Computed values

Crystal & Space group & measured & Functional & Compression modulus [GPa] \\
\hline
thomsenolite (NaCaAlF₆·H₂O) & - & - & r2SCAN & 71 \\
In2BiSb & I-42d & - & r2SCAN+rVV10 & 42 \\
C₁₈H₁₆N₂ & P1̄ & - & r2SCAN+rVV10 & 14 \\
Sb & Pm-3m & Sb (R-3m): bulk modulus 38.3 GPa (measurement temperature between 1 and 300 K) & r2SCAN+rVV10 & 63 \\
intermetallic Sr₆Zn₅Al & Cmmm & - & r2SCAN & 28 \\
cesium potassium molybdenum fluoride (Cs₂KMoF₆) & Fm3̄m & - & r2SCAN+U & 38 \\
HfZr3S8 & R-3m & - & r2SCAN+rVV10 & 36 \\
ZnVO(SeO3)2 & P21/c & - & r2SCAN+U & 39 \\
intermetallic Li₂RhAl & F4̄3m & - & r2SCAN & 87 \\
Co2RuAlC & P4/mmm & - & r2SCAN & 230 \\
CaLaPd2Ge4 & Amm2 & - & r2SCAN & 87 \\
lanthanum yttrium antimonide (LaY₃Sb₄) & Cmmm & - & r2SCAN+rVV10 & 63 \\